tetragonal Ti₂Ir₅Rh [#139] was studied in WC (remark: doubtful: it includes the strain energy of another functional's geometry), where its energy of mixing from TiIr3 and TiRh3 in the Pm-3m structure equals -2.016 meV/atom.